First-principles data

DFT-PBEsol run on interstitial H at the Σ5 (310)[001] symmetric tilt grain boundary in bcc Mo, GB doped with 1 H per 0.31 nm², tension along z (GB normal) at 0 K, εxx = εyy = 0, 52-site bicrystal, min. width 5.2 Å, inter-GB distance 13 Å, εzz referred to the undoped bicrystal length, σzz > 0 for tension (remark: not fully relaxed) finished: normal traction at 18% strain = 18.6 GPa
r2SCAN-D4//ωB97X-D3(BJ) run on the product complex of the gas-phase ligand exchange InCl3 + SiF4 → InCl2F + SiClF3, singlet (remark: not checked against measurements) finished: enthalpy relative to the separated reactants at 298 K = 73.2 kJ/mol
harmonic transition-state theory on rev-vdW-DF2 run on the reaction Ru(Me-amd)2(CO)2* → Ru(CH3NC(CH3)NCH2)(Me-amd)(CO)2* + H* on Ru(0001), Me-amd: N,N'-dimethylacetamidinate (remark: this method missed its lab check on barriers) finished: 200 °C forward rate constant, log10(k/s⁻¹) = 9.9, 300 °C forward rate constant, log10(k/s⁻¹) = 10.5, 400 °C forward rate constant, log10(k/s⁻¹) = 10.9, log10 of the reverse rate constant in s⁻¹ at 300 °C, per site at unit coverages = 5.5
DFT-PBEsol run on cubic W (tungsten) (Im-3m, cubic), C interstitial at a ⟨100⟩ edge dislocation, b = ⟨100⟩, ξ ∥ ⟨011⟩, (011) glide plane, defect repeated periodically every 8.9 Å along the line finished: dNN(C) at the dislocation core = 2.09 angstrom, net charge of C at the dislocation core from Löwdin population analysis = -0.74 e, separation between the most favourable binding site and the centre of the dislocation core = 3.3 angstrom, excess Voronoi volume of its most stable site in the clean dislocation core = 15.0 %
RPBE//r2SCAN+rVV10 run on restructured bare β-Si3N4(0001) after 2 N → 3 O substitution at 1.3 nm⁻², reaction 2 N(surface) + 3 H2O(g) → 3 O(surface) + 2 NH3(g), 1.50 nm² surface cell (remark: not checked against measurements; a rebuilt layer, which a real surface needn't reach; its edge-sharing tetrahedra may be unusually reactive) finished: coverage-averaged reaction energy, 0 → this coverage = -5.08 eV, mean energy of reaction for raising the coverage from 0.7 per nm² to this value = -5.81 eV
DFT-r2SCAN run on amorphous ternary oxide containing gallium and zinc in a mole ratio of 1 to 1, O atom (bonded to 1 Ga and 3 Zn; 3.30 Å from the defect) at interstitial H (charge -1; as a hydroxyl; nearest metals Zn at 2.4 Å, Ga at 2.5 Å, Ga at 2.6 Å, Zn at 2.6 Å and Ga at 2.9 Å) (remark: not checked against measurements; a learned potential made the glass; metals trap two of the electrons; without the cell's charged background, about 0.2 eV higher per unit of positive charge; with the core hole its sign may differ) finished: initial-state O 1s core-level binding energy shift relative to the O average in the defect-free film = 0.63 eV, O 1s BE shift (initial state only, same atom, defective minus pristine) = 0.05 eV
optB88-vdW//rev-vdW-DF2 run on HCOOH* dissociation to CHOH* and O* on the Rh(111) surface at a Cp precoverage of 1.9 nm⁻², surface cell area 1.57 nm² (remark: the same calculation in rev-vdW-DF2 missed its lab check on clean surfaces' barriers; an adsorbed state may be short-lived) finished: Ea from the adsorbed reactant = 0.90 eV
LAK on r2SCAN geometries run on amorphous In2O3, O atom (bonded to 3 In at 2.12 to 2.17 Å), defect-free, quenched sample 6 (remark: such values missed their lab check; a learned potential made the glass) finished: ¹⁷O quadrupole coupling C_Q (eQV_zz/h) = 4.65 MHz
ωB97X-D3(BJ) run on post-reactive complex for RhCl(CO)2 + In(CH3)3 → Rh(CH3)(CO)2 + In(CH3)2Cl (ligand exchange, gas phase), multiplicity: singlet finished: S − S(separated reactants) at 298 K and 1 bar = -196.4 J/(mol K), additional inter-reactant Rh–In bond distance = 2.65 angstrom, Mayer bond index of the additional Rh–In bond joining the two reactants = 0.34, sum of Hirshfeld charges on the atoms of the first reactant = -0.03 e
r2SCAN on r2SCAN+rVV10 geometries run on vitreous Y2Si2O7, reaction Y-O + NH3 → Y-NH2 + H-O of one molecule with one Y-O bond, single typical site, bond length 2.3 Å, first shell of target Y: 7 O, of leaving O: 1 Si and 3 Y, angles to the bond at O: 98°, 105°, 129° (remark: the same calculation in r2SCAN+rVV10 missed its lab check on reaction energies; a learned potential made the glass; other bonds change too; the search is unsure in glasses with a metal; the attacked bond doesn't fully break) finished: net reaction energy E_rxn (reference: molecule in vacuum and empty glass matrix, negative values favorable) = 2.21 eV
harmonic transition-state theory on r2SCAN+rVV10//rev-vdW-DF2 run on reaction Hf(HCl)(NH2)CpCl* → Hf(NH2)CpCl* + HCl* on Hf/N-terminated HfN(100) (remark: the same calculation in rev-vdW-DF2 missed its lab check on barriers; a reactant or product has no intact minimum) finished: 200 °C forward rate constant, log10(k/s⁻¹) = 10.8, 300 °C forward rate constant, log10(k/s⁻¹) = 11.1, 400 °C forward rate constant, log10(k/s⁻¹) = 11.2
ωB97X-D3(BJ) run on transition state of the gas-phase ligand exchange Co(acac)2 + BCl3 → Co(acac)Cl + BCl2OC(CH3)(CHC(CH3)(O)), quartet path, step 1 of 2; acac: acetylacetonate finished: Co-O bond length (bond that breaks during the reaction) = 1.96 angstrom, Co-O Mayer bond order (bond broken by the reaction) = 0.91, B-Cl bond length (bond that breaks during the reaction) = 1.75 angstrom, B-Cl Mayer bond order (bond broken by the reaction) = 1.26, r(Co–Cl) for the bond made in the reaction = 3.12 angstrom, bond order (Mayer) of the Co–Cl bond formed on going from reactants to products = 0.07
HSE06 ΔSCF on r2SCAN geometries run on amorphous indium gallium zinc oxide with an atomic ratio of In:Ga:Zn = 2:1:3, defect-free, melt-quenched sample 3 (remark: such values missed their lab check; a learned potential made the glass) finished: shift of the mean ΔBE (O 1s − In 3d) from its value in crystalline In2O3 = 0.11 eV, Δ(ΔBE) vs. crystalline β-Ga2O3 (mean O 1s BE minus mean Ga 2p BE) = -0.27 eV, shift of the mean ΔBE (O 1s − Zn 2p) from its value in crystalline ZnO = -0.31 eV
r2SCAN+rVV10 run on hydroxylated α-Al2O3(0001) surface with 15.3 nm⁻² of bridging OH, reaction O-H* + O-Al(OiPr)2* → (O)2Al(OiPr)* + iPrOH (later ligand exchange; following O-H* + Al(OiPr)3 → O-Al(OiPr)2* + iPrOH; the grafted Al is bonded to one O and two OH of the surface), 1.37 nm² supercell finished: saddle-point distance R(H···O) of the bond formed in the reaction = 1.15 angstrom, saddle-point distance R(O···H) of the bond broken in the reaction = 1.29 angstrom, saddle-point distance R(Al···O) of the bond broken in the reaction = 1.96 angstrom, lower bound on the magnitude of the TS imaginary frequency = 615 cm-1
TASK run on O vacancy near the interface between amorphous Al2O3 and bixbyite In2O3(001), Al2O3 on top, 2.5 Å from interface 2 on the bixbyite In2O3 side, site coordinated by 4 In (remark: one site in one model; shallow levels aren't counted) finished: stable charge state with the Fermi level at the valence band maximum of bixbyite In2O3 = 2 e, most stable charge state for EF at the bixbyite In2O3 CBM = 0.00 e
DFT-PBEsol run on cubic yttrium oxide (Ia-3, cubic), migration of the iron interstitial, path: the lowest for long-range travel, charge 0 (remark: not checked against measurements) finished: diffusion barrier = 0.91 eV
DFT-r2SCAN run on monoclinic HfO2(010) between TiN(001) electrodes, added O atom (bonded to 5 Ti at 2.09 to 2.22 Å; 2.3 Å into the electrode from the electrode's outer plane) at interstitial O (2.3 Å into the electrode from the electrode's outer plane) in a stack (remark: one small model of the interface; the stack has a lower, rebuilt form; includes a wider rearrangement of the stack; atoms move off their sites) finished: ground-state Bader charge of O = -1.40 e
LAK on r2SCAN geometries run on amorphous In-Zn oxide (In:Zn = 1:1), O atom (bonded to 3 In and 1 Zn at 2.04 to 2.28 Å), defect-free, quenched sample 7 (remark: such values missed their lab check; a learned potential made the glass) finished: ¹⁷O quadrupole coupling C_Q (eQV_zz/h) = 2.09 MHz
DFT-r2SCAN run on amorphous indium gallium zinc oxide with an atomic ratio of In:Ga:Zn = 1:3:6, Zn atom (bonded to 5 O; to 4 O without the defect; 2.45 Å from the defect) at interstitial H (charge -1; as a hydroxyl; nearest metals Zn at 2.5 Å, Ga at 2.5 Å, Zn at 2.5 Å, Ga at 2.7 Å and Zn at 3.0 Å) (remark: such values missed their lab check; a learned potential made the glass; metals trap two of the electrons, and in HSE06 such forms are almost never as stable as charge +1; includes a lasting rearrangement of the glass) finished: ⁶⁷Zn quadrupolar coupling constant C_Q = 21.5 MHz, electric field gradient asymmetry parameter = 0.87
HISS run on an O vacancy near the interface of SiO2 on the polar faces of 4H-SiC (model 3), 0.6 Å into the amorphous SiO2 from interface 1, the Si face, (0001), of 4H-SiC against SiO2, total charge 0, reaction: Si-Si + H2 → Si-H + H-Si (remark: one path at one site in one model; not checked against measurements) finished: forward activation energy = 2.80 eV, barrier height for the reverse reaction = 1.55 eV, ΔE = E_final − E_initial = 1.25 eV
DFT-PBEsol run on polar orthorhombic (Pca21) Hf0.5Zr0.5O2 with La on 6.25% of the cation sites and Ta on 6.25% of the cation sites, film orientation (001), biaxial strain 0%, one Hf14Zr14La2Ta2O64 SQS, switching path: uniform, via tetragonal (remark: not checked against measurements; probably an upper bound) finished: activation barrier for ferroelectric switching = 41.1 meV per formula unit
DD-PBE0 on HSE06 geometries run on wurtzite aluminum nitride, nitrogen self-interstitial next to yttrium replacing aluminum, charge +2, spin 1/2, about C1 symmetry, nucleus: Al with 4 N at 1.83 to 2.00 Å, 2.49 Å from the atom with the most spin (remark: the isotropic part lacks core polarization) finished: isotropic ²⁷Al HFCC = 20.7 MHz, ²⁷Al anisotropic hyperfine constant b (A∥ = a + 2b) = 4.60 MHz
DFT-r2SCAN run on amorphous ternary oxide containing gallium and zinc in a mole ratio of 2 to 1, O atom (bonded to 3 Ga; 3.04 Å from the defect) at an O vacancy (charge +2; the missing O was bonded to 3 Ga; nearest metals Ga at 2.0 Å, Ga at 2.5 Å, Ga at 3.1 Å, Ga at 3.5 Å and Ga at 3.5 Å) (remark: such values missed their lab check; a learned potential made the glass) finished: ¹⁷O quadrupole coupling C_Q (eQV_zz/h) = 6.28 MHz, electric field gradient asymmetry parameter = 0.53
ωB97M-V//r2SCAN+rVV10 run on Hf(NEtMe)4 adsorbed on bare hexagonal La2O3(0001), non-dissociative adsorption, θ = 0.83 nm⁻² (remark: not checked against measurements) finished: E_ads (negative for stable adsorption) = -2.87 eV
LAK on r2SCAN geometries run on amorphous-phase Ga2O3, O atom (bonded to 3 Ga; 3.81 Å from the defect) at interstitial H (charge +1; as a hydroxyl; nearest metals Ga at 2.4 Å, Ga at 2.4 Å, Ga at 2.5 Å, Ga at 2.5 Å and Ga at 2.6 Å) (remark: such values missed their lab check; a learned potential made the glass) finished: ¹⁷O quadrupole coupling C_Q (eQV_zz/h) = 5.47 MHz
r2SCAN with semicore states run on amorphous indium gallium zinc oxide with an atomic ratio of In:Ga:Zn = 1:3:2, Ga atom (bonded to 4 O at 1.82 to 1.86 Å) (the highest in coupling of 3 such), defect-free, melt-quenched sample 8 (remark: such values missed their lab check; a learned potential made the glass) finished: gallium-71 quadrupolar coupling C_Q = 17.3 MHz
r2SCAN + defect scattering theory run on PtAl2 (Fm-3m), rearranged defect that replaces one Al with C (remark: not checked against measurements; less reliable, as a host atom has left its site) finished: residual resistivity per atomic percent in the dilute limit = 14.8 μΩ cm per at.%
HISS + transition-state theory with a kT/h prefactor run on O vacancy near the interface of orthorhombic HfO2(100) on amorphous SiO2, 0.3 Å into the orthorhombic HfO2 from interface 2, total charge +1, reaction: H in the O vacancy → the vacancy + H on a nearby anion (remark: one path at one site in one model; not checked against measurements) finished: log10 kf (kf in s⁻¹, ZPE-corrected) at 125 °C = -17.0, log10 kf (kf in s⁻¹, ZPE-corrected) at 400 °C = -4.6, log10 of the ZPE-corrected reverse rate constant in s⁻¹ at 125 °C = -1.5, log10 of the ZPE-corrected reverse rate constant in s⁻¹ at 400 °C = 4.6
r2SCAN+rVV10 run on orthorhombic P (phosphorus) (Cmce, orthorhombic), black phosphorus structure, a < c < b, uniaxial tension along [100], other stresses relaxed finished: strain energy at 1% tensile strain = 1.1 meV atom⁻¹, strain energy at 2.5% tensile strain = 6.4 meV atom⁻¹, strain energy at 5% tensile strain = 23.1 meV atom⁻¹, strain energy at 7.5% tensile strain = 46.9 meV atom⁻¹, strain energy at 10% tensile strain = 75.2 meV atom⁻¹, strain energy at 12.5% tensile strain = 107.2 meV atom⁻¹
DFT-r2SCAN run on amorphous indium gallium zinc oxide with an atomic ratio of In:Ga:Zn = 2:1:2, O atom (bonded to 3 In and 1 Zn; 3.40 Å from the defect) at an O vacancy (charge +2; the missing O was bonded to 3 In; nearest metals In at 2.3 Å, In at 2.4 Å, In at 2.5 Å, Zn at 3.2 Å and In at 3.4 Å) (remark: not checked against measurements; a learned potential made the glass; includes a lasting rearrangement of the glass; without the cell's charged background, about 0.2 eV higher per unit of positive charge; with the core hole its sign may differ) finished: initial-state O 1s core-level binding energy shift relative to the O average in the defect-free film = 0.02 eV, O 1s BE shift (initial state only, same atom, defective minus pristine) = 0.36 eV
r2SCAN+rVV10 on rev-vdW-DF2 geometries run on pristine (100) face of TiN, ordered monolayer of the phosphonic acid C11H26NO3P (R-PO(OH)2 → RPO3H* + ½ H2, R = 11-aminoundecyl), 3.74 × 10¹⁴ molecules/cm², 1 per cell (remark: not checked against measurements) finished: average reaction energy per adsorbate (uncoated surface and gas as reference, negative = favourable) = -4.37 eV, work function of the surface without the monolayer = 2.80 eV
B3LYP-D4/C-PCM run on second transition state in the aqueous cleavage of the Si-N bond of Si(SiH3)2(NH2)-NHSiH3 (a cluster model of silicon-rich nitride) by water, 3 further explicit waters, in pure water, associative path; at this point: 2 H transfers finished: silicon–nitrogen separation along the bond to the leaving group = 1.860 angstrom, imaginary frequency magnitude = 839 cm-1